Calculated properties

Task: estimate the LDA (VWN) result for a sheet of 1T-TaS2 (space group P-3m1) (2 layers).
Answer: mean density of states in a window of roughly ±0.2 eV centred on EF 0.498 states/eV per atom

Task: estimate the GGA-PBE result for a (111) film of Mo (about 8 Å thick).
Answer: mean density of states in a window of roughly ±0.2 eV centred on EF 0.728 states/eV per atom

Task: estimate the GGA-PBEsol result for the FeCo4(110) surface (space group I4/mmm) (6.9 Å film).
Answer: mean density of states in a window of roughly ±0.2 eV centred on EF 1.167 states/eV per atom, spin polarization P close to the Fermi level -71.73 % and largest on-site spin moment 2.870 μ_B

Task: estimate the r²SCAN result for the GeSiC(010) surface (space group C2/m) (5.1 Å film).
Answer: mean density of states in a window of roughly ±0.2 eV centred on EF 0.396 states/eV per atom

Q: What does SCAN give for Fe2P-type Pt2Ge?
A: The mean density of states in a window of roughly ±0.2 eV centred on EF is 0.186 states/eV per atom.

Q: What does rev-vdW-DF2 give for CuCrTe2 (space group P-4m2)?
A: The mean density of states in a window of roughly ±0.2 eV centred on EF is 0.585 states/eV per atom, the average band velocity magnitude at EF is 3.248 10⁵ m/s, the spin polarization P close to the Fermi level is 99.87 % and the largest on-site spin moment is 3.006 μ_B.

Task: estimate the GGA-PBE result for a sheet of NbCoTe2 (space group P21/c) (1 layer).
Answer: mean density of states in a window of roughly ±0.2 eV centred on EF 0.804 states/eV per atom

Task: estimate the GGA-PBE result for L21 MnNi2Ge.
Answer: mean density of states in a window of roughly ±0.2 eV centred on EF 0.661 states/eV per atom, average band velocity magnitude at EF 4.111 10⁵ m/s, spin polarization P close to the Fermi level -23.46 % and largest on-site spin moment 3.379 μ_B

Q: What does GGA-PBE give for Ir2GaPb (space group P-6m2) (remark: doubtful)?
A: The mean density of states in a window of roughly ±0.2 eV centred on EF is 0.441 states/eV per atom.

Task: estimate the GGA-PBE result for the WVO4(100) surface (space group Cmmm) (13.3 Å film).
Answer: mean density of states in a window of roughly ±0.2 eV centred on EF 0.386 states/eV per atom, spin polarization P close to the Fermi level 51.63 % and largest on-site spin moment 1.743 μ_B

Q: What does r²SCAN give for the HfGa(11-20) surface (space group P-6m2) (9.4 Å film)?
A: The mean density of states in a window of roughly ±0.2 eV centred on EF is 0.751 states/eV per atom.

Task: estimate the GGA-PBEsol result for the LaNiZn(10-10) surface (space group P-62m) (18.5 Å film).
Answer: mean density of states in a window of roughly ±0.2 eV centred on EF 0.747 states/eV per atom

Task: estimate the GGA-PBEsol result for NaCl-type ThN.
Answer: mean density of states in a window of roughly ±0.2 eV centred on EF 0.471 states/eV per atom and average band velocity magnitude at EF 7.290 10⁵ m/s

Q: What does r²SCAN give for the AuCuSn2(010) surface (space group Imm2) (15.7 Å film)?
A: The mean density of states in a window of roughly ±0.2 eV centred on EF is 0.419 states/eV per atom.

Q: What does r²SCAN give for a freestanding sheet of TiSnSe4 (space group Pmn21) (4 layers)?
A: The mean density of states in a window of roughly ±0.2 eV centred on EF is 0.271 states/eV per atom.

Task: estimate the GGA-PBEsol result for the (11-20) surface of HfWN2 (space group P-6m2) (8.9 Å film).
Answer: mean density of states in a window of roughly ±0.2 eV centred on EF 0.518 states/eV per atom

Task: estimate the GGA-PBE result for AuIn2Sn2 (space group C2/m).
Answer: mean density of states in a window of roughly ±0.2 eV centred on EF 0.439 states/eV per atom

Q: What does GGA-PBEsol give for the C49 TiSi2(001) surface (8.9 Å film)?
A: The mean density of states in a window of roughly ±0.2 eV centred on EF is 0.349 states/eV per atom.

Task: estimate the GGA-PBEsol result for Co2NiSi6 (space group I4/mmm).
Answer: mean density of states in a window of roughly ±0.2 eV centred on EF 0.244 states/eV per atom

Q: What does optB88-vdW give for Zr2NbN3 (space group P-3m1)?
A: The mean density of states in a window of roughly ±0.2 eV centred on EF is 0.356 states/eV per atom.

Q: What does GGA-PBE give for the Fe(111) surface (space group Fm-3m) (3.9 Å film) (remark: doubtful)?
A: The mean density of states in a window of roughly ±0.2 eV centred on EF is 2.089 states/eV per atom.

Q: What does GGA-PBE give for the CsCl-type RuAl(110) surface (8.4 Å film)?
A: The mean density of states in a window of roughly ±0.2 eV centred on EF is 0.842 states/eV per atom.

Task: estimate the LDA result for CoAuSi2 (space group Pmc21).
Answer: mean density of states in a window of roughly ±0.2 eV centred on EF 0.333 states/eV per atom

Q: What does r²SCAN give for the LiSn2As2(11-20) surface (space group R-3m) (6.0 Å film)?
A: The mean density of states in a window of roughly ±0.2 eV centred on EF is 0.220 states/eV per atom.